At the HSE06 on r²SCAN geometries level, an O atom (bonded to 2 In and 1 Zn; 3.50 Å from the defect) at interstitial H (charge -1; as a hydroxyl; nearest metals Zn at 2.2 Å, Zn at 2.4 Å, Zn at 2.5 Å, In at 3.0 Å and In at 3.1 Å) in amorphous In-Ga-Zn-O (In:Ga:Zn = 3:2:1) (remark: such values missed their lab check; a learned potential made the glass; the structure isn't a minimum in HSE06; it may ionize in a larger cell; metals trap two of the electrons, and in HSE06 such forms are almost never as stable as charge +1) shows an electric quadrupole coupling constant C_Q of the O-17 nucleus of 5.66 MHz.
At the DFT (r2SCAN) level, an O atom (bonded to 2 Ga and 1 Zn; 3.69 Å from the defect) at interstitial H (charge -1; as a hydroxyl; nearest metals Ga at 2.3 Å, Ga at 2.5 Å, Ga at 2.6 Å, Zn at 2.7 Å and Ga at 2.9 Å) in amorphous Ga-Zn-O with Ga:Zn = 5:1 (remark: such values missed their lab check; a learned potential made the glass; metals trap two of the electrons) shows an electric quadrupole coupling constant C_Q of the O-17 nucleus of 5.66 MHz and an asymmetry η_Q of the quadrupole coupling tensor of 0.30.
According to HSE06 on r²SCAN geometries, an O atom (bonded to 3 In and 1 Ga at 1.93 to 2.34 Å) in amorphous In-Ga-O with In:Ga = 2:1 (melt-quench model no. 4, without defects) (remark: such values missed their lab check; a learned potential made the glass) has an electric quadrupole coupling constant C_Q of the O-17 nucleus of -1.07 MHz.
At the LAK on r²SCAN geometries level, an O atom (bonded to 3 Ga; 3.94 Å from the defect) at interstitial H (charge -1; as H on metal; nearest metals Ga at 1.6 Å, Ga at 2.9 Å, In at 3.4 Å, In at 3.4 Å and Ga at 3.5 Å) in amorphous In-Ga-O with In:Ga = 1:5 (remark: such values missed their lab check; a learned potential made the glass; usually not the lowest form at this charge) shows an electric quadrupole coupling constant C_Q of the O-17 nucleus of 5.10 MHz.